4H-silicon carbide, complex of a chlorine-for-carbon substitution and a silicon-on-carbon antisite defect (Cl_C–Si_C), 4H polytype, charge +3, C1 symmetry, local vibrational mode: the highest of 2, in a phonon gap; r2SCAN; tilt of the defect Si atom's oscillation direction away from the c-axis: 43 °
alpha-Al2O3 (R-3c), C on Al's site next to C on Al's site, charge +2, Ci symmetry, local vibrational mode: the 4th highest of 6, shared by the defect's C and C; r2SCAN; vibration angle from the c-axis for the other defect C atom: 89 °